{"formula": "α-AlF₃(011̄2) with a single AlF₃ ad-unit", "case": "reaction Al* + 3 F* + 3 Hdmae(g) → Al(dmae)3(g) + 3 HF(g) (dmae = 2-dimethylaminoethoxide) at the added Al atom (originally bonded to 5 F), 1.92 nm² supercell", "xc": "rev-vdW-DF2//r²SCAN+rVV10", "remark": "r2SCAN+rVV10 missed its lab check on which materials etch", "overall reaction energy per atom removed [eV]": 2.77}
{"formula": "a shorted capacitor of wurtzite Al0.67Sc0.33N (0001) between Ti-ended TiN(111) electrodes", "case": "8 cation planes thick, ordered alloy with zigzag chains of the rarer cation, rock-salt TiN strained to fit the film, abrupt single-domain model, with Mo in place of the metal of the electrode's first plane at its top interface, polarized toward the top interface, at the interface that the polarization points toward", "xc": "r²SCAN+rVV10", "remark": "not checked against measurements; the electrode is strained by up to 5.6%", "interfacial Sc–Mo contact density (Sc in the film, Mo in the electrode) [per nm²]": 25.3, "minimum Sc(film)–Mo(electrode) interatomic distance d_min [Å]": 2.79, "average Sc(film)–Mo(electrode) contact distance [Å]": 3.65, "interfacial Al–Mo contact density (Al in the film, Mo in the electrode) [per nm²]": 21.7, "minimum Al(film)–Mo(electrode) interatomic distance d_min [Å]": 2.92, "average Al(film)–Mo(electrode) contact distance [Å]": 3.00}
{"formula": "Li-In co-doped wurtzite ZnO with 25% Li and 25% In on the cation sites", "case": "fully relaxed, one Zn₂₄Li₁₂In₁₂O₄₈ SQS, lowest unconstrained polarization switching pathway found for 48 f.u.", "xc": "GGA-PBEsol", "remark": "not checked against measurements", "energy barrier to polarisation reversal, ΔE_b [meV per formula unit]": 26.2}
{"formula": "the reaction TaI5* → TaI4* + I* on Al-terminated Al3Ta(110) precovered with 7.2 CH3 per nm²", "case": "1.4 nm² cell", "xc": "rev-vdW-DF2", "remark": "this method missed its lab check on clean surfaces' barriers; the layer has a lower arrangement that the search missed; the layer rearranges into a higher form than its reference, and a lower one may exist; only an estimate, as no saddle converged; it binds differently on the clean surface", "change in transition-state energy from the clean surface, with both energies relative to the gas [eV]": 2.21}
{"formula": "cubic BN (F-43m) with Se on 1.56% of the N sites (1.3×10²¹ cm⁻³)", "case": "periodic array of neutral dopants, at the undoped r2SCAN lattice, no spin-orbit coupling", "xc": "TASK on r²SCAN geometries", "remark": "the same calculation in HSE06 missed its lab check", "Fermi energy referenced to the VBM [eV]": 5.670, "optical effective mass of electrons m*_opt [m₀]": 0.401, "unscreened plasma energy ħω_p [eV]": 2.14}
{"formula": "an O vacancy near the interface of GeO2 on Ge(001)", "case": "2.7 Å into the amorphous GeO2 from interface 1, at a site bonded to 2 Ge", "xc": "TASK", "remark": "one site in one model; includes a wider rearrangement of the stack; its rebonding leaves an atom further out short of a bond; not converged with the cell's size; the same calculation in HSE06 missed its lab check", "energy of the 0/-2 charge transition level above the valence-band maximum of germanium [eV]": 0.55}
{"formula": "InGaAs2", "case": "recoiling As atom, CuAu-ordered zinc blende structure, bonded to 2 Ga and 2 In, 144-atom cell at 0 K, kicked along [1 -0.03 0.14], 47° from pointing at a bonded neighbour, on a line that passes 1.8 Å from the Ga atom 4.5 Å ahead, one trajectory after a recoil of 11.9 eV", "xc": "r²SCAN molecular dynamics", "PKA displacement at t = 7.1 fs [Å]": 0.39, "PKA displacement at t = 9.2 fs [Å]": 0.50, "PKA displacement at t = 13.54 fs [Å]": 0.72, "PKA displacement at t = 18.17 fs [Å]": 0.94, "PKA displacement at t = 28.57 fs [Å]": 1.38, "PKA displacement at t = 40.49 fs [Å]": 1.82}
{"formula": "zinc-blende ZnSe", "sg": "F-43m", "case": "Se on Zn's site, charge 0", "xc": "r²SCAN", "mean Bader charge per atom for 3 Zn atoms lying 4.7 Å from the defect center [e]": 0.79}
{"formula": "the reaction SiH2Cl2* → SiH2Cl* + Cl* on Si-terminated C54-TiSi2(111) precovered with 1.7 C6H6 per nm²", "case": "1.82 nm² cell", "xc": "rev-vdW-DF2", "remark": "the saddle has no imaginary mode on a rigid slab", "Cl–Si distance in the transition state, breaking bond [Å]": 2.77, "net Bader charge of the adsorbate at the transition state [e]": -0.82, "ZPE(TS) − ZPE(reactant state) [eV]": 0.03}
{"formula": "unmodified rhenium (0001)", "case": "ordered monolayer of the thiol C8H18S (R-SH → RS* + ½ H2, R = octyl), coverage 3.81 molecules nm⁻², 1 per surface cell", "xc": "BEEF-vdW on rev-vdW-DF2 geometries", "remark": "this kind of calculation missed its lab check; such changes were mostly too negative", "work function change upon coating [eV]": -1.51}
{"formula": "slab model of the orthorhombic Pca21 ZrO₂ (010) surface (free-standing, 6 cation layers)", "case": "polarization along c, HF adsorbed on both sides, 2 per side per 27 Å² surface cell", "xc": "r²SCAN+rVV10", "remark": "not checked against measurements; sensitive to the arrangement of H; the k-mesh can miss a band edge", "ionization energy averaged over both surfaces [eV]": 7.96, "average electron affinity (EA) of the top and bottom surfaces [eV]": 3.46}
{"formula": "the aqueous oxidation of the Si-Sb bond of SiH2(OH)-SbH2 (a cluster model of antimony-doped silicon) by H2SO5", "case": "3 further explicit waters, etchant at 1 mol/L, its parts already together, one-step oxidation", "xc": "ωB97M-V/C-PCM//B3LYP-D4", "remark": "this method missed its lab check; a lower path may exist", "Gibbs energy of activation at 25 °C taken as the largest increase from the reactants or any preceding minimum [kJ/mol]": 63.4, "per-bond log10 TST rate (rate in s⁻¹) for 1 M preassociated etchant at T = 25 °C": 1.7}
{"formula": "4H-SiC", "sg": "P63mc", "case": "vanadium (V, which isn't a vacancy) on Si's site, 4H polytype, charge 0, spin 1/2, on the quasi-cubic site of Si, about Cs symmetry, nucleus: Si with 4 C at 1.87 to 1.90 Å, 3.13 Å from the atom with the most spin, mean of 4 alike", "xc": "r²SCAN on HSE06 geometries", "atomic spin population (Voronoi partitioning) [electrons]": 0.009}
{"formula": "hydrogenated a-SiCN containing 21 atom % H (Si₄₆N₃₂C₂₆H₂₈ supercell)", "case": "reaction Si-H + HBr → Si-Br + H2 of one molecule with one Si-H bond, at one 1.5 Å bond picked as typical, with the attacked Si bonded to H at 1.50, C at 1.78, C at 1.82 and C at 1.97 Å, and the leaving H to 1 Si, in the product", "xc": "r²SCAN+rVV10", "remark": "the glass is a bond-switching model", "Si–Br distance (attacked atom to the molecule's Br) [Å]": 2.31}
{"formula": "In-Ga-Zn oxide (amorphous, 1:3:2 metal atomic ratio)", "case": "Zn atom (bonded to 5 O; 3.56 Å from the defect) at interstitial H (charge -1; as H on metal; nearest metals Zn at 1.7 Å, Zn at 1.7 Å, Ga at 2.6 Å, Ga at 3.0 Å and Zn at 3.6 Å)", "xc": "HSE06 on r²SCAN geometries", "remark": "such values missed their lab check; a learned potential made the glass; usually not the lowest form at this charge", "⁶⁷Zn quadrupole coupling C_Q (eQV_zz/h) [MHz]": -20.0}
{"formula": "hexagonal La₂O₃", "case": "nitrogen at the oxygen position, spin-polarized, total moment 0 μB at charge state +1 and 1 μB at charge state 0, not the lowest-energy structure but a metastable one at charge state +1", "xc": "HSE", "remark": "one charge is never the lowest (negative U); a lower electronic state was found", "mass-weighted structural difference ΔQ = (Σ m_i ΔR_i²)^½ between charge states +1 and 0 [amu^½ Å]": 2.80, "largest atomic displacement between the +1 and 0 charge states [Å]": 0.12}